Computed values

## HfZr₃Pt₄Ga₂Bi₂ (C2)
HSE results
mean distance from Zr to its 10 nearest neighbours: 2.996 Å
mean distance from Hf to its 10 nearest neighbours: 2.991 Å

## Cu₂ZrSe₃ (P2₁/m)
r2SCAN+D3(BJ) results
mean distance from Zr to its 10 nearest neighbours: 2.806 Å